Calculated properties

Compound; Space group; System; Theory; Volume per atom [Å³/atom]
TiSn₃O₈; No. 13; -; r2SCAN+rVV10; 11
Mg3Cd2Sc10Zr2Te21Se3; P3m1; no spin; r2SCAN+rVV10; 31